[LAK on r2SCAN geometries] amorphous In-Ga-Zn oxide (In:Ga:Zn = 2:1:2), O atom (bonded to 2 In, 1 Ga and 1 Zn at 1.97 to 2.25 Å), defect-free, quenched sample 2 (remark: such values missed their lab check; a learned potential made the glass): ¹⁷O quadrupolar coupling constant C_Q = 2.46 MHz
[LAK on r2SCAN geometries] amorphous Ga2O3, O atom (bonded to 3 Ga; 3.46 Å from the defect) at interstitial H (charge -1; as a hydroxyl; nearest metals Ga at 2.5 Å, Ga at 2.5 Å, Ga at 2.8 Å, Ga at 3.0 Å and Ga at 3.0 Å) (remark: such values missed their lab check; a learned potential made the glass; metals trap two of the electrons, and in HSE06 such forms are almost never as stable as charge +1; includes a lasting rearrangement of the glass): ¹⁷O quadrupolar coupling constant C_Q = 4.95 MHz